First-principles data

Calculations on the gold copper sulfide AuCuS (space group Cmcm) (cell parameters taken from AgCuS) with DFT (PBEsol) (remark: without LO-TO splitting) yield a highest optical phonon frequency at Γ of 349 cm⁻¹.